First-principles data

Within GGA-PBEsol, Ti₃NiPd₂Ge₃ (titanium nickel palladium germanide) in Amm2 (remark: without LO-TO splitting) is found to have a highest optical phonon frequency at Γ of 286 1/cm. Within GAM, Mo₃WSe₁₂ (molybdenum tungsten selenide) in R-3 is found to have a ΔH_mix relative to WSe₃ (Im-3) and MoSe₃ (Im-3) of 0.721 meV/atom. Hf4PdIn in P2/m was studied in GGA-PBEsol, where its ρ_calc equals 12.84 g/cm3, its average nearest-neighbor distance ⟨dNN⟩ equals 2.990 angstrom and its average distance between Hf and its 14 nearest neighbours equals 3.208 angstrom. Lu₂InSe (lutetium indium selenide) in R-3m was studied in GGA-PBEsol, where its stiffness matrix element C13 equals 63.69 GPa, its stiffness matrix element C33 equals 109.7 GPa, its stiffness matrix element C44 equals 60.67 GPa, its Drude plasma energy ħω_p averaged over directions equals 4.046 eV, its in-plane Drude plasma frequency equals 4.187 eV and its intraband plasma frequency ωp (E ∥ c) equals 3.747 eV.